Calculated properties

We ran r2SCAN on NiCuIn₄ (I4/mcm) and found that its CIELAB lightness L* is 85, its color coordinate a* is 4, its colour coordinate b* is -1 and its chroma (C*ab) is 4.